We ran r2SCAN on ramsdellite TiO2 in Pnma (biaxially strained by +2% in the (100) plane) and found that its energy relative to the unstrained cell is 6.757 meV/atom and its mean in-plane stress, positive in tension is 4.646 GPa.
We ran MACE-MPA-0+D3(BJ) (machine-learned potential) on ordered ZnS0.6Se0.4 in R3m (-2.25% uniaxial strain parallel to [0001]) and found that its energy relative to the unstrained cell is 3.717 meV/atom and its uniaxial stress, positive in tension is -2.518 GPa.
We ran PBEsol on CdBiAsO5 in P-1 (biaxially strained by +1.5% in the (001) plane) and found that its energy relative to the unstrained cell is 1.676 meV/atom and its mean in-plane stress, positive in tension is 1.475 GPa.
When Ti5Ni3 in P4/mmm (biaxially strained by +1.2% in the (001) plane) is calculated with SevenNet-0 (machine-learned potential), the energy relative to the unstrained cell is 1.014 meV/atom and the mean in-plane stress, positive in tension is 1.041 GPa.
We ran r2SCAN on Au2CuAgIn4Te8 in Amm2 (+3% biaxial strain in (001), no Poisson relaxation) and found that its energy relative to the unstrained cell is 16.76 meV/atom and its mean in-plane stress, positive in tension is 2.610 GPa.
We ran non-SCC DFTB (tight binding) on moganite (SiO2) in C2/c (-3% uniaxial strain along [100]) and found that its energy relative to the unstrained cell is 1.893 meV/atom and its uniaxial stress, positive in tension is -1.596 GPa.
We ran PET-OMat-S+D3(BJ) (machine-learned potential) on La2O3 in Pnma (biaxially strained by -0.5% in the (100) plane) and found that its energy relative to the unstrained cell is 0.455 meV/atom and its mean in-plane stress, positive in tension is -0.919 GPa.
When PtAu5 in P-62m (-3% uniaxial strain parallel to [1-100]) is calculated with r2SCAN (remark: doubtful), the energy relative to the unstrained cell is 8.475 meV/atom.
When Li4CrFe3O8 in P2/m (-2.4% biaxial strain in (001), no Poisson relaxation) is calculated with PBEsol (remark: doubtful), the energy relative to the unstrained cell is 13.78 meV/atom and the mean in-plane stress, positive in tension is -11.07 GPa.
When ordered Sn0.2Ge0.8Te in Cm (-1% uniaxial strain parallel to [100]) is calculated with PBEsol, the energy relative to the unstrained cell is 0.403 meV/atom and the uniaxial stress, positive in tension is -0.449 GPa.
We ran PBEsol on 4H-Ge in P6_3/mmc (uniaxial [0001] strain of +3%, laterally clamped) and found that its energy relative to the unstrained cell is 9.108 meV/atom and its uniaxial stress, positive in tension is 4.147 GPa.
We ran EAM (force field) on purple plague (AuAl2) in Fm-3m (-2% uniaxial strain parallel to [110]) and found that its energy relative to the unstrained cell is -9.684 meV/atom and its uniaxial stress, positive in tension is 1.778 GPa.
We ran GFN1-xTB (tight binding) on C in R-3m (+3.6% [1-100]/[11-20] shear strain) (remark: doubtful: the cell may not be fully relaxed) and found that its energy relative to the unstrained cell is 14.30 meV/atom and its shear stress is 14.67 GPa.
We ran PET-OMat-S (machine-learned potential) on NiMo2Si2 in C2/m (+1% uniaxial strain along [001]) and found that its energy relative to the unstrained cell is -0.712 meV/atom and its uniaxial stress, positive in tension is -0.202 GPa.
When CaYPd4Si2P2 in P4mm (uniaxial [110] strain of +3%, laterally clamped) is calculated with PET-OMat-S (machine-learned potential), the energy relative to the unstrained cell is 6.358 meV/atom and the uniaxial stress, positive in tension is 3.752 GPa.
We ran r2SCAN on Ba2BiBr in R-3m (-1% biaxial strain in the (0001) plane) and found that its energy relative to the unstrained cell is 1.173 meV/atom and its mean in-plane stress, positive in tension is -0.396 GPa.
When Mg2Co2Ga3 in C2/m (biaxially strained by +1% in the (001) plane) is calculated with PET-OMat-S (machine-learned potential), the energy relative to the unstrained cell is 1.019 meV/atom and the mean in-plane stress, positive in tension is 1.004 GPa.
When SrCaMg4Al4N8 in P1 (biaxially strained by +1.5% in the (001) plane) is calculated with PBEsol, the energy relative to the unstrained cell is 4.246 meV/atom and the mean in-plane stress, positive in tension is 3.769 GPa.
We ran PBEsol on Sr3Sb2O8 in R-3m (+2% biaxial strain in (0001), no Poisson relaxation) and found that its energy relative to the unstrained cell is 5.153 meV/atom and its mean in-plane stress, positive in tension is 2.813 GPa.
When a nanosheet of AgF (biaxial strain ε∥ = +2%) is calculated with LDA, the energy relative to the unstrained cell is 1.311 meV/atom and the mean in-plane stress, positive in tension is 0.786 N/m.
When anti-CdCl2-type Cs2O in R-3m (+1.5% biaxial strain in the (0001) plane) is calculated with LDA, the energy relative to the unstrained cell is 1.576 meV/atom and the mean in-plane stress, positive in tension is 0.537 GPa.
When Ag2ZnSnS3Te in Cm (+3% [100]/[010] shear strain) is calculated with SG4, the energy relative to the unstrained cell is 0.525 meV/atom and the shear stress is 0.230 GPa.
When Sc2Ni9Ga in P4/mmm (biaxially strained by -1.2% in the (001) plane) is calculated with MACE-MPA-0 (machine-learned potential), the energy relative to the unstrained cell is 2.194 meV/atom and the mean in-plane stress, positive in tension is -2.403 GPa.
We ran rev-vdW-DF2 on Sb4Te3 in R-3m (-2.25% biaxial strain in the (0001) plane, other dimensions held) and found that its energy relative to the unstrained cell is 11.07 meV/atom and its mean in-plane stress, positive in tension is -2.530 GPa.